Formula	Symmetry	Case	Theory	Remark	Result	expt.
CdS	P6<sub>3</sub>mc, #186	in the CdSe lattice	LDA	-	bulk modulus K 36 GPa	unstrained CdS (hexagonal, P63mc): bulk modulus 59 GPa (293 K, polycrystal average from single-crystal data)
rutile TiO<sub>2</sub>	-	uniaxial strain ∥ [001]: -2%	GFN1-xTB (tight binding)	-	strain energy 3.161 meV per atom; uniaxial stress (tension positive) -5.558 GPa	-
La<sub>2</sub>ScFeO<sub>6</sub>	R-3, #148	-	r²SCAN	doubtful	m<sub>e</sub>* 1.96 m_e	-
YTaO4	P-4m2	-	rSCAN	doubtful	m<sub>e</sub>* 0.90 m_e	-
TaAg	P4/nmm, #129	-	GGA-PBEsol	-	mean atomic volume 17.3 Å³/atom	-
BeZnS<sub>2</sub>	P-6m2, #187	-	GGA-PBEsol	-	mean atomic volume 17.5 Å³/atom	-
In3Ga3Al2P8	P3m1	-	PET-OMat-S (machine-learned potential)	-	bulk modulus K 69 GPa	-
W<sub>3</sub>Ge<sub>2</sub>Si<sub>4</sub>	I4/mmm, #139	+2.25% equibiaxial strain in (001)	PET-OMAD-S (machine-learned potential)	-	mean atomic volume 14.4 Å³/atom	-
ordered Zr<sub>0.5</sub>Ti<sub>0.5</sub>O<sub>2</sub>	Cmmm, #65	-	GGA-PBE	-	lowest optical-branch frequency at the BZ center (negative for an imaginary mode) -210.5 cm^-1	-
PbZnS<sub>2</sub>	Cm, #8	-0.75% equibiaxial strain in (010)	GGA-PBEsol	-	largest Zn–ligand distance in the first coordination shell 2.267 Å; out-of-plane strain ε<sub>⊥</sub> for the (010) orientation 0.282 %	-
ordered Mo<sub>3</sub>Ga<sub>0.5</sub>Al<sub>0.5</sub>	Pm-3, #200	-	MACE-MPA-0 (machine-learned potential)	-	longitudinal sound velocity v<sub>l</sub> (polycrystalline) 6.737 km/s; S-wave velocity of the polycrystalline material 3.402 km/s; Θ<sub>D</sub> (elastic) 456.7 K	-
MnBr2	-	sheet, on the lattice of FeBr2	LDA	-	ionization energy 5.34 eV	-
PdNi2ZnSb4	P2/m	-3% biaxial strain in the (100) plane	GGA-PBE	-	cell length a 5.481 Å; unit-cell parameter b 4.016 Å; cell length c 6.988 Å; density 8.379 g/cc; mean NN distance 2.627 Å; minimum first-shell coordination distance d<sub>min</sub> of Zn 2.741 Å	-
ordered Mg<sub>0.5</sub>Zn<sub>0.5</sub>S<sub>0.25</sub>Se<sub>0.75</sub>	P3m1, #156	-0.5% equibiaxial strain in (0001)	PBE0@PBE	-	calculated E<sub>g</sub>^dir 3.658 eV	-
Pt<sub>3</sub>NiGe<sub>2</sub>Si<sub>2</sub>	Pm, #6	-	SevenNet-0 (machine-learned potential)	-	lowest optical-branch frequency at the BZ center (negative for an imaginary mode) 43.18 cm^-1	-
Hf<sub>3</sub>GeO<sub>8</sub>	P2/m, #10	under 3 GPa	PET-MAD-S 1.6+D3(BJ) (machine-learned potential)	-	mean atomic volume 11.5 Å³/atom	-
CuTe	-	free-standing 2D crystal	GGA-PBEsol	without LO-TO splitting	highest-frequency Γ mode without LO–TO splitting 230 cm^-1	-
ordered TaAs<sub>0.5</sub>P<sub>0.5</sub>	P-6m2, #187	uniaxial strain ∥ [11-20]: +3%	r²SCAN	-	mean atomic volume 16.8 Å³/atom	-
Cd2ZnS2Se	P3m1	-	GGA-PBE	-	mean atomic volume 25.2 Å³/atom	-
In<sub>6</sub>As<sub>5</sub>N	P31m, #157	+1.2% equibiaxial strain in (0001)	LDA	-	mean atomic volume 25.5 Å³/atom	-
ZrO<sub>2</sub>	C2/m, #12	-	SCAN	doubtful	hole effective mass (harmonic mean over directions) 3.597 m_e	-
Sn2GeSiO8	C2/m	-	WC	-	hole effective mass (harmonic mean over directions) 1.368 m_e	-
CuPdSn	I4/mmm, #139	-	PET-OMat-S (machine-learned potential)	-	isotropic shear modulus μ (Hill approximation) 34.63 GPa; VRH Young's modulus 93.46 GPa; c<sub>11</sub> 137.5 GPa; c<sub>12</sub> 87.94 GPa; c<sub>13</sub> 87.14 GPa; c<sub>33</sub> 132.1 GPa	-
Pb2ZrTiO6	P4/mmm	-	GGA-PBEsol	doubtful	m<sub>e</sub>* 0.74 m_e	-